{"formula": "near-interface H_i at the In0.5Ga0.5As(110)/Al2O3 interface", "case": "0.2 Å into the amorphous Al2O3 from interface 2, the lower (110) face of In0.5Ga0.5As against Al2O3, bonded to 1 As at charge +1, bonded to 1 Al + 1 Ga at charge -1", "xc": "HISS", "remark": "one site in one model; shallow levels aren't counted; includes a wider rearrangement of the stack", "thermodynamically stable charge state for E_F at the In0.5Ga0.5As valence band maximum [e]": 1, "thermodynamically stable charge state at E_F = E_CBM in In0.5Ga0.5As [e]": -1}
{"formula": "a P vacancy near the interface of pseudomorphic In0.5Ga0.5As on InP(001)", "case": "2.3 Å into the InP from interface 1, at a site bonded to 4 In", "xc": "HISS", "remark": "one site in one model; shallow levels aren't counted", "thermodynamically stable charge state for E_F at the In0.5Ga0.5As valence band maximum [e]": 1, "thermodynamically stable charge state at E_F = E_CBM in In0.5Ga0.5As [e]": -1}